DFT results

LDA run on Ag11 Ni1 Sn4 (space group Pmm2) finished: density of states within about 0.4 eV of the Fermi level = 0.337 states/eV per atom
r2SCAN+D3(BJ)-ATM+SOC run on C8 Ta5 Ti3 (space group C222), W on the Ti site (site 2 of 2), 1 in every 6 substituted finished: density of states within about 0.4 eV of the Fermi level = 0.301 states/eV per atom
SG4 run on C4 Lu1 Mn4 Sc1 (space group F222) finished: density of states within about 0.4 eV of the Fermi level = 0.720 states/eV per atom
revTPSS run on Mo1 V4 Zr1 (space group F-43m), neutral Mo monovacancy, 24-atom host supercell finished: density of states within about 0.4 eV of the Fermi level = 1.334 states/eV per atom
MS-B86bl run on Hf6Ir5Rh (space group P-1), neutral Ir-on-Hf antisite (site 1 of 3), 24-atom cell finished: density of states within about 0.4 eV of the Fermi level = 0.508 states/eV per atom
r²SCAN run on PdCu4Au2 (space group P-4m2) finished: density of states within about 0.4 eV of the Fermi level = 0.268 states/eV per atom
HSE06 run on CV2 (space group P-3m1), F substituting for C, 1 in 9 finished: density of states within about 0.4 eV of the Fermi level = 0.477 states/eV per atom
OFR2 run on Mg4 Ni1 Rh3 (space group R-3m), neutral Rh monovacancy (8-fold site), 32-atom host supercell finished: density of states within about 0.4 eV of the Fermi level = 0.627 states/eV per atom